First-principles data

With r2SCAN+rVV10, we obtain for the reaction O-H* + Hf(OtBu)4 → O-Hf(OtBu)3* + tBuOH (Hf(OtBu)4 = tetrakis(tert-butoxo)hafnium) at a full inhibitor layer of acetic acid (bound by AcOH + OH* → C2H3O2* + H2O; 3.4 per nm²) on amorphous SiO2 surface with an OH density of 4.1 nm⁻² (1.45 nm² cell) (remark: an unconfirmed saddle; one patch of a glass that a learned potential made; the slab has a lower form) a Bader charge of the reacting H atom at the transition state of 0.63 e and a Bader charge of the reacting Hf atom at the transition state of 2.69 e.
Calculations on the reaction C2H5O* + H2O → EtOH + OH* at a full inhibitor layer of ethanol (bound by EtOH → C2H5O* + ½ H2; 6.7 per nm²) on bare W(110) slab (1.48 nm² cell) with r2SCAN+rVV10 yield a Bader charge of the reacting H atom at the transition state of 0.64 e.